Within ωB97X-D3(BJ), gaseous IrClBr (name: bromochloroiridium) is found to have an interatomic distance d(Ir-Cl) of 2.193 Å, an interatomic distance d(Ir-Br) of 2.313 Å and an angle subtended at Ir by Br and Cl of 180 °.

Within ωB97X-D3(BJ), the gas-phase protolysis Ir(EtCp)(chd) + HCl → Ir(chd)Cl + EtCpH (EtCpH: 1-ethylcyclopentadiene, chd: 1,3-cyclohexadiene) is found to have a r_Ir–Cl (new bond in product 1) of 2.24 Å, a Mayer bond order between the newly bonded Ir and Cl atoms in the first product of 0.96, a net atomic charge of Ir in the first product by Hirshfeld partitioning of 0.15 e, a d(H–C) of the new bond in the second product of 1.11 Å and a Mayer bond order of the second product's new hydrogen–carbon bond of 0.92.

the activated complex of the gas-phase reaction in which Si2H6 silylates IrCl3 to yield Ir(SiH3)Cl2 and SiH3Cl (on the triplet potential energy surface) was studied in ωB97X-D3(BJ), where its breaking iridium–chlorine bond distance equals 2.40 Å, its Ir-Cl Mayer bond order (breaking bond) equals 0.48, its length of the Si-Si bond being cleaved equals 2.67 Å, its Si-Si Mayer bond order (breaking bond) equals 0.53, its Ir···Si separation in the nascent bond equals 2.28 Å and its Ir–Si Mayer bond order (forming bond) equals 0.88.

Within ωB97X-D3(BJ), the protonolysis reaction Ir(CH2CHCH2)(CO)3(g) + HCl(g) → IrCl(CO)3(g) + CH3CHCH2(g) is found to have a r_Ir–Cl (new bond in product 1) of 2.33 Å, a Mayer bond order between the newly bonded Ir and Cl atoms in the first product of 0.75, a net atomic charge of Ir in the first product by Hirshfeld partitioning of 0.00 e, a d(H–C) of the new bond in the second product of 1.10 Å and a Mayer bond order of the second product's new hydrogen–carbon bond of 0.96.

Within ωB97X-D3(BJ), the reactant complex (RC) for the ligand-exchange reaction IrCl(CO)3 + BH3 → IrH(CO)3 + BH2Cl in the gas phase (spin singlet) is found to have an iridium–chlorine distance for the bond that the reaction cleaves of 2.32 Å, a Mayer bond order of the Ir–Cl bond broken in the reaction of 0.79, a boron–hydrogen distance for the bond that the reaction cleaves of 1.20 Å, a Mayer bond order of the B–H bond broken in the reaction of 0.99, a distance between the Ir and H atoms that become bonded in the reaction of 2.75 Å and an Ir-H Mayer bond order (bond formed by the reaction) of 0.00.